Simulation summary

Calculations on tetragonal Ba3Ti2S7 in I4/mmm, no. 139 (at 1 GPa) with DFT (PBEsol) yield a lowest ω_opt(Γ) (< 0 if imaginary) of 37.77 1/cm.
With SevenNet-l3i5 (machine-learned potential), we obtain for monoclinic TiNb2CN2 in Cm, no. 8 a lowest ω_opt(Γ) (< 0 if imaginary) of 166.1 1/cm.
Calculations on trigonal MgZn3S2Se2 in P3m1, no. 156 (on the lattice of CdZn3S2Se2) with r2SCAN meta-GGA yield a lowest ω_opt(Γ) (< 0 if imaginary) of 46.44 1/cm.
Calculations on tetragonal LaIrSiO in P4/nmm, no. 129 with HSE06 hybrid DFT yield a lowest ω_opt(Γ) (< 0 if imaginary) of 99.93 1/cm.